First-principles data

Formula, Case, Theory, Remark, Segregation energy from substitutional solution in the NiSi bulk (negative when the solute is bound) [eV]
Ti_Ni at the (111) twin boundary of MnP-type NiSi, "substitutional at the most compressed Ni site, one solute per 1.14 nm²", DFT (r2SCAN), not checked against measurements, 0.30